formula, space group, case, theory, directionally averaged tensile surface stress [N/m]
(100) WMg2O5 surface, "Cmcm, No. 63", "top layer WMg2O5, then WMg2O5", r²SCAN, -0.2